Simulation summary

Ir on Al's site in alpha-Al2O3 (R-3c) (charge +1, spin 1/2, about C3 symmetry, nucleus: O with 4 Al at 1.81 to 1.98 Å, 3.82 Å from the atom with the most spin, mean of 3 alike) was studied in r²SCAN on HSE06 geometries, where its quadrupole coupling eQVzz/h of ¹⁷O equals 2.17 MHz and its net spin on the atom (in its Voronoi cell) equals 0.003 electrons.

Within HISS, V_O near the a-Al2O3/1L-MoS2 interface (molecular O2 reference state, Fermi level at E_v of the MoS2 monolayer, site bonded to 3 Al lying 1.5 Å into amorphous Al2O3 from interface 1) (remark: one site in one model; a charge may be bound only by the small cell; not checked against measurements) is found to have a formation energy (charge +1) of 4.05 eV.

Mo solute at the Σ9 (221)[1-10] STGB in fcc Rh (sitting substitutionally on Rh positions, solute excess counted as 1.15 solute atoms per nm²) was studied in LAK + Landauer transport (remark: the same calculation in r2SCAN missed its lab check on pure metals' clean boundaries; may not be converged), where its specific resistance added to the clean boundary's equals 0.045 fΩ m², its specific resistance equals 0.442 fΩ m², its mean electron reflection probability equals 50.1 % and its Landauer conductance per area equals 1.134 ×10¹⁵ S/m².

Within binary-encounter-Bethe (BEB) theory on G0W0 levels//ωB97X-D3(BJ), gaseous BH2(iPr) (name: isopropylborane) (remark: not checked against measurements) is found to have an electron energy at the peak of the ionization cross section of 71 eV.

Within ωB97M-V/SMD//B3LYP-D4 with no outer waters, aqueous-phase [Ru(C6H18N4)(H2O)2]3+ (octahedral, doublet, ligand bound by 4 amine N; ligand, in any protonation state: triethylenetetramine) is found to have a HOMO energy of -10.198 eV, a LUMO energy (may be a diffuse state) of -1.375 eV, a continuum solvation energy of -1698.4 kJ/mol and a dipole moment (about the center of mass) of 3.31 D.

One impact of a neutral 50 eV Ar atom on reconstructed clean β-Si3N4(0001) (incident along the surface normal, impact point 0.1 Å from the centre of the widest gap among the topmost atoms, path 0.24 Å from N at 1.7 Å below the top and 1.54 Å from Si at 1.9 Å below the top, substrate at 0 K, snapshot at maximum force on the projectile) was studied in RPBE on r²SCAN geometries (remark: not checked against measurements; one trajectory, not a mean), where its potential energy (relative to the slab at rest and the projectile far away) equals 12.75 eV.

Within ωB97M-V//r²SCAN+rVV10, EtOH adsorbed on α-quartz SiO2(0001) with 9.7 F per nm² (non-dissociative adsorption, θ = 0.70 nm⁻²) (remark: not checked against measurements) is found to have an adsorption energy (negative if bound) of -0.51 eV.

Within r²SCAN on HSE06 geometries, a substitutional Cr impurity at the B site (CrB) in BN (F-43m) (charge -1, spin 2, about Cs symmetry, nucleus: N with 3 B at 1.49 to 1.51 Å and 1 Cr at 1.86 Å, 1.86 Å from the atom with the most spin, mean of 2 alike) is found to have a quadrupole coupling eQVzz/h of ¹⁴N of -2.78 MHz and a net spin on the atom (in its Voronoi cell) of 0.074 electrons.

A substitutional La impurity at the Ga site (LaGa) in α-Ga2O3 (charge state 0, optimized geometry with off-center La, directional average) was studied in PBEsol (partly with r²SCAN force constants) + T-matrix and Boltzmann transport (remark: the same calculation in r2SCAN missed its lab check; the change in the bonds probably reaches beyond the atoms calculated), where its lattice thermal conductivity at 300 K (1e17 defects/cm³) equals 15.2 W/(m K), its lattice thermal conductivity at 300 K (1e18 defects/cm³) equals 15.2 W/(m K), its lattice thermal conductivity at 300 K (1e19 defects/cm³) equals 14.8 W/(m K), its lattice thermal conductivity at 300 K (1e20 defects/cm³) equals 12.6 W/(m K) and its lattice thermal conductivity at 300 K (1e21 defects/cm³) equals 7.60 W/(m K).

an As dangling bond (backed by one Al, one Ga and one In) near the interface of Al2O3 on As-terminated In0.5Ga0.5As(001) (1.0 Å into the In0.5Ga0.5As from interface 2, the lower As-terminated (001) face of In0.5Ga0.5As against Al2O3, total charge 0, reaction: As-H + HCl → As-Cl + H2) was studied in r²SCAN+rVV10 (remark: one path at one site in one model; an end point may not be fully relaxed; the path dips below its end; not checked against measurements), where its reaction energy (final less initial state) equals -0.68 eV.

The Si–Ge complex (SiZr–GeZr) in m-ZrO2 (charge -1, spin 1/2, about C1 symmetry, nucleus: Zr with 7 O at 2.05 to 2.27 Å, 3.64 Å from the atom with the most spin) was studied in PBEsol on HSE06 geometries (remark: this charge is never the stable one; the isotropic part lacks core polarization), where its axial ⁹¹Zr hyperfine coupling b (A∥ = a + 2b) equals -1.30 MHz.

Within r²SCAN molecular dynamics, the recoil ejection of Ge from the surface of pristine Ge(100) in the p(2×2) buckled-dimer reconstruction after an uptake of 1.6 O atoms nm⁻² (kick along the outward normal to the Ge atom, which has 3 Ge-Ge and 2 Ge-O bonds to the surface and lies 0.82 Å below the highest atom, 1.28 nm² cell at 0 K, one trajectory after a recoil of 5.984 eV, the departing fragment being the kicked atoms with any ligands that hung on them, less any that have broken away) is found to have a force pulling the departing fragment back (at 146.99 fs) of 0.76 eV/Å, a force pulling the departing fragment back (at 197.99 fs) of -0.06 eV/Å and a force pulling the departing fragment back (at 257.98 fs) of -0.28 eV/Å.

WOCl3I + HI → WOCl2I2 + HCl (gas-phase protonolysis) was studied in ωB97X-D3(BJ), where its W-Cl distance (reacting bond in the first reactant) equals 2.28 Å, its W-Cl Mayer bond order (reacting bond in the first reactant) equals 1.09, its Hirshfeld charge on the W in the first reactant equals 0.63 e, its H-I distance (reacting bond in the second reactant) equals 1.61 Å and its H-I Mayer bond order (reacting bond in the second reactant) equals 0.99.

the aqueous oxidation of the Si-H bond of Si(SiH3)3-H (a cluster model of silicon) by H2O2 (4 further explicit waters, etchant at 1 mol/L, multistep oxidation) was studied in LC-ωPBE-D3(BJ)/SMD//B3LYP-D4 (remark: this method missed its lab check), where its Gibbs energy of the reactant complex relative to the separated reactants (25 °C) equals 28.6 kJ/mol, its Gibbs energy of the first transition state relative to the separated reactants (Si-O forms and H transfer, 25 °C) equals 118.5 kJ/mol, its Gibbs energy of the intermediate relative to the separated reactants (adduct, 25 °C) equals 112.2 kJ/mol, its Gibbs energy of the second transition state relative to the separated reactants (H-O forms, Si-H breaks and O-O breaks, 25 °C) equals 165.7 kJ/mol and its Gibbs energy of the product complex relative to the separated reactants (25 °C) equals -379.0 kJ/mol.

Within PBEsol, wurtzite Al0.75Sc0.25N with Mg on 8.33% of the cation sites and Hf on 8.33% of the cation sites (stress-free, one quasi-random Al28Sc12Hf4Mg4N48 cell, lowest unconstrained path found for polarization reversal in 48 formula units) (remark: not checked against measurements) is found to have a switching barrier of 16.6 meV per formula unit.

the reaction Si2Cl6* → 2 SiCl3* on Si-terminated CoSi2(111) precovered with 2.7 (EtCp) per nm² (1.49 nm² cell) was studied in harmonic transition-state theory on RPBE//rev-vdW-DF2 (remark: only an estimate, as no saddle converged; may be too fast, as any rise to the separated fragments isn't counted), where its log10 of the reaction probability per collision from the gas (300 °C, if the layer doesn't block it) equals -27.0.

Within G0W0@ωB97X-D3(BJ)//ωB97X-D3(BJ), gaseous Sc(SMe)3 (name: tris(methanethiolato)scandium) (remark: not checked against measurements) is found to have a binding energy of occupied level 1 (counted from the highest, with levels of like energy grouped) of 9.1 eV, a binding energy of occupied level 2 (counted from the highest, with levels of like energy grouped) of 9.6 eV, a binding energy of occupied level 3 (counted from the highest, with levels of like energy grouped) of 9.8 eV, a binding energy of occupied level 4 (counted from the highest, with levels of like energy grouped) of 10.1 eV, a binding energy of occupied level 5 (counted from the highest, with levels of like energy grouped) of 12.5 eV and a binding energy of occupied level 6 (counted from the highest, with levels of like energy grouped) of 12.9 eV.

Within r²SCAN molecular dynamics, the W recoil in WSe2 (2H stacking, CN = 6 (Se), 150-atom cell, 0 K, cell parameters from r2SCAN+rVV10, launched about 3° from a bond line but away from the bonded atom, 42° off the nearest bond, 47° to c, miss distance 1.4 Å from the Se atom 3.9 Å in front) is found to have a farthest excursion of the struck atom (after a recoil of 6.91 eV) of 0.91 Å, a farthest excursion of the struck atom (after a recoil of 11.9 eV) of 1.80 Å, a farthest excursion of the struck atom (after a recoil of 14.3 eV) of 1.97 Å, a farthest excursion of the struck atom (after a recoil of 17.2 eV) of 2.17 Å, a farthest excursion of the struck atom (after a recoil of 20.6 eV) of 2.45 Å and a farthest excursion of the struck atom (after a recoil of 22.6 eV) of 2.72 Å.

An added S atom (bonded to 1 Ga at 2.25 Å and 3 In at 2.55 to 2.77 Å; 1.6 Å into the amorphous InGaZnO4 from the interface) at an O vacancy with added S (charge 0; 1.6 Å into the amorphous InGaZnO4 from the interface) in a stack of a-Al2O3/a-InGaZnO4 stack was studied in HSE06 ΔSCF (remark: atoms' shifts narrowly missed their lab check; one small model of the interface), where its core-level S 2p3/2 binding energy (from the valence band maximum of amorphous InGaZnO4, calibrated to one measured line) equals 158.92 eV.

dissociation of adsorbed CH3OH into adsorbed CH3 and OH on Si/Ti-terminated C54-TiSi2(131) (axis setting a < b < c) was studied in optB88-vdW//rev-vdW-DF2 (remark: the same calculation in rev-vdW-DF2 missed its lab check), where its activation barrier from the adsorbed reactant equals 1.20 eV and its energy of the transition state relative to the gas-phase reactant equals -0.16 eV.

A surface Co atom (bonded to 9 Co, and to C and O of the adsorbate; 0.1 Å above the adsorbate-free surface's top heavy atom) beside the adsorbed product of the step OMe* → H2C=O* + H* (earlier: OMe is adsorbed alone) on pristine Co(0001) (adsorption density 1.19 nm⁻²) was studied in r²SCAN ΔSCF on r²SCAN+rVV10 geometries (remark: its calibration, in a metal, may not carry over; the product may have lower forms; about the mean of a spin-split line), where its core-level Co 2p3/2 binding energy (from the Fermi level, calibrated to one measured line) equals 778.42 eV.

The Zn–Ga complex (ZnAl–GaAl) in wurtzite AlN (charge +1, spin 1, about Cs symmetry, nucleus: N with 2 Al at 1.90 Å, 1 Ga at 1.98 Å and 1 Zn at 2.11 Å, 3.25 Å from the atom with the most spin) was studied in HSE06, where its principal ¹⁴N hyperfine value (smallest in size) equals -4.44 MHz, its principal ¹⁴N hyperfine value (middle in size) equals -5.78 MHz, its principal ¹⁴N hyperfine value (largest in size) equals 34.1 MHz and its core-polarization part of the isotropic ¹⁴N hyperfine coupling equals -13.7 MHz.

Within r²SCAN ΔSCF on r²SCAN+rVV10 geometries, a C atom (in CH3; bonded to 3 H, and to Al of the surface) of the adsorbed product of the step AlMe2(OiPr) → AlMe(OiPr)* + Me* on pristine Al(111) (adsorption density 0.91 nm⁻²) (remark: its lab check passed, but had no case like this; the product may have lower forms) is found to have a core-level C 1s binding energy (from the Fermi level, calibrated to one measured line) of 283.16 eV.

Within r²SCAN+rVV10, a w-Al0.67Sc0.33N(0001) capacitor (Mo(110) electrodes, shorted, V = 0) (8 cation planes thick, ordered alloy with zigzag chains of the rarer cation, bcc Mo strained to fit the film, single domain, with Ti in place of the metal of the electrode's first plane at its top interface, polarized away from the top interface, planes counted from the interface that the polarization points away from) (remark: not checked against measurements) is found to have a mean cation Bader charge in cation plane 1 of 2.15 e, a mean cation Bader charge in cation plane 2 of 2.22 e, a mean cation Bader charge in cation plane 3 of 2.23 e, a mean cation Bader charge in cation plane 4 of 2.22 e, a mean cation Bader charge in cation plane 5 of 2.22 e and a mean cation Bader charge in cation plane 6 of 2.22 e.

Within PBEsol on HSE06 geometries, the F–Zn complex (F_{i}–Zn_{In}) in c-In2O3 (charge -1, spin 1/2, on the In site with 6 O at a mean 2.18 Å, about C1 symmetry, nucleus: Zn with 6 O at 2.01 to 2.28 Å, part of the defect, 2.01 Å from the atom with the most spin) (remark: the isotropic part lacks core polarization) is found to have an isotropic ⁶⁷Zn hyperfine coupling a of -18.4 MHz and an axial ⁶⁷Zn hyperfine coupling b (A∥ = a + 2b) of 2.65 MHz.

A defect pair of a substitutional vanadium impurity at the Si site and a substitutional Cl impurity at the C site in 4H-SiC (on the quasi-cubic site of C and the quasi-cubic site of Si, net spin 1 μB at charge +3 and 2 μB at charge +2) was studied in HSE06 (remark: such barriers missed their lab check, and real ones can be far lower), where its Marcus capture barrier (electron capture at charge +3) equals 2.05 eV and its Marcus capture barrier (hole capture at charge +2) equals 0.01 eV.

The Zn–Sc complex (ZnGa–ScGa) in wurtzite GaN (P6_3mc) (charge state 0, total spin 1/2, point group approx. Cs) was studied in DD-PBE0 on HSE06 geometries, where its net spin on all the Ga atoms equals -0.03 electrons, its net spin on all the N atoms equals 0.98 electrons, its net spin on all the Sc atoms equals 0.01 electrons and its net spin on all the Zn atoms equals 0.04 electrons.

Within PBEsol, the band of the bend of OH bonded to three La (the 3rd highest in wavenumber of 4 such; 2 modes per cell) at the reacting site before the step O-H* + HfCl4 → O-HfCl3* + HCl on hydroxyl-terminated hexagonal La2O3(0001) with a surface OH density of 10.0 nm⁻² (1.2 nm² supercell) (remark: not checked against measurements; one of several forms of this termination; rough, from few k-points) is found to have an infrared intensity (per cell, summed over both in-plane directions) of 270 km/mol.

A substitutional vanadium impurity at the Ge site in Ge4SeS3 (P-1) (ordered compound, not a random alloy, Wyckoff site 2i, 3 × S at d_avg = 2.44 Å) was studied in r²SCAN+rVV10 with HSE06 band edges (remark: less sure for a partly filled d or f shell; a charge may not be stable; this method missed its lab check), where its transition level above valence band (+1/0) equals 0.06 eV and its transition level below conduction band (+1/0) equals 1.56 eV.

Within binary-encounter-Bethe (BEB) theory on G0W0 levels//ωB97X-D3(BJ), gaseous Mo(EtCp)2H (name: bis(ethylcyclopentadienyl)hydridomolybdenum) (remark: not checked against measurements) is found to have a total electron-impact ionization cross section at 8 eV of 0.868 Å², a total electron-impact ionization cross section at 10 eV of 2.58 Å², a total electron-impact ionization cross section at 12 eV of 4.98 Å², a total electron-impact ionization cross section at 15 eV of 10.3 Å², a total electron-impact ionization cross section at 20 eV of 19.8 Å² and a total electron-impact ionization cross section at 30 eV of 33.1 Å².

Within transition-state theory on r²SCAN+rVV10, the reaction CBr4(g) → CBr3* + Br* (dissociative adsorption; CBr3 goes to the P atom and Br to the In atom) at two bonded surface atoms (bare In and bare P) on clean (2×2)-reconstructed InP(111)A surface (surface cell area 1.80 nm²) (remark: this method missed its lab check on barriers; a spin crossing wasn't calculated) is found to have a log10 of the rate of crossing the barrier in s⁻¹ (from the gas at 1 Torr, per free site, 400 °C) of 3.6, a log10 of the rate of crossing the barrier in s⁻¹ (from the gas at 1 Torr, per free site, 550 °C) of 3.3, a log10 of the rate of crossing the barrier in s⁻¹ (from the gas at 1 Torr, per free site, 700 °C) of 3.2, a log10 of the rate constant of crossing the barrier in s⁻¹ (from the adsorbed state, 400 °C) of 11.1, a log10 of the rate constant of crossing the barrier in s⁻¹ (from the adsorbed state, 550 °C) of 11.4 and a log10 of the rate constant of crossing the barrier in s⁻¹ (from the adsorbed state, 700 °C) of 11.7.

N_{i} migration in Ni3Al (Pm-3m) (exposed to N2 at 1 bar, extrapolated from infinite dilution, ignoring compound formation) was studied in r²SCAN + harmonic transition-state theory (remark: not checked against measurements; run without spin, though r2SCAN would give the crystal moments; beyond the dilute limit, so only a formal value), where its log10 of the permeability in atoms/(m s) (100 °C) equals -9.2.